First-principles data

Crystal, Space group, Case, Method, Result, measured
Mn3O2F4, P42/mnm, -, r2SCAN+U, formation energy -2.55 eV per atom, -
cubic Cu₂MgO₄, Fd3̄m, compare: mixture, PBEsol against the same mixture, energy in PBEsol above the mixture of its competing phases 118 meV per atom, -
orthorhombic Ti₂Ni₅Pt, Cmcm, -, PBE, net magnetic moment 0.00 μB per atom, -
orthorhombic Cs₃AgPb₄, Pmmn, -, r²SCAN, net magnetic moment 0.00 μB per atom, -
triclinic Ta₃Sb₂O₁₀F, P1, -, r2SCAN+rVV10, formation energy -2.57 eV per atom, -
Be2PN3, C2221, -, the RPA on formation and cohesion (on PBEsol's orbitals), cohesive energy by the RPA 5.10 eV per atom; formation energy by the RPA -1.07 eV per atom, -
triclinic Ga₅Al₇O₁₈, P1, -, G0W0@r2SCAN, "calculated excess of the least direct gap over the band gap by G0W0, before the exciton 0.17 eV", -
orthorhombic Ti₃Rh₃As₂Te, Imm2, -, r²SCAN, largest atomic moment 0.44 μB; magnetisation 0.07 T; size of the spin polarisation at Fermi level 98 %; lead of parallel spins over the best other order 5 meV per magnetic atom, -
TaNi2Be, Fm-3m, -, r²SCAN, volume 11.9 Å³ per atom, -
tetragonal GdAg₂, I4/mmm, -, r²SCAN, largest atomic moment 7.15 μB; magnetisation 0.00 T; size of the spin polarisation at Fermi level 0.0 %; lead of parallel spins over the best other order -14 meV per magnetic atom, -
monoclinic BiHfO₃Br, C2/m, -, r2SCANh, net magnetic moment 0.00 μB per atom, -
trigonal K₂Be(SO₄)₂, P3, -, HSE06, calculated least direct gap 6.47 eV; density 2.29 g/cm³; energy above competing phases 67 meV/atom, -
hexagonal Zr₆CoSn₂, P6̄2m, -, r²SCAN, net magnetic moment 0.00 μB per atom, -
monoclinic CrO, P2/c, -, r2SCAN+U, formation energy -1.85 eV per atom, -
LaCuMgS3, Cmcm, -, r2SCAN+rVV10, shear modulus 39 GPa; Young's modulus 102 GPa, -
Magnéli phase V₄O₇, -, -, r2SCAN+U, formation energy -2.51 eV per atom, formation enthalpy = -2657 kJ/mol (298 K)
cubic K₃TaTe₄, I4̄3m, -, r2SCAN+rVV10, calculated band gap 1.44 eV, -
delafossite CuAlO2, R-3m, -, r2SCAN+U, shear modulus 88.6 GPa; Young's modulus 230 GPa, -
P4O8, C2/c, -, rev-vdW-DF2, formation energy -1.86 eV per atom, -
K2Mn5As4, P-4m2, -, r²SCAN, formation energy -0.56 eV per atom, -
tetragonal RbAlF₄, P4/mmm, -, r2SCAN+rVV10, bulk modulus 69 GPa, -
rhombohedral Li₃Y₂AsP₂, R3m, -, r²SCAN, density 3.82 g/cm³; energy above competing phases 16 meV/atom; cohesive energy 4.16 eV/atom, -
tetragonal Si(OH)₄, I4₁/a, -, r²SCAN, electronic permittivity by r2SCAN 2.07, -
tetragonal YNi₂P₂, I4/mmm, -, r²SCAN, net magnetic moment 0.00 μB per atom, -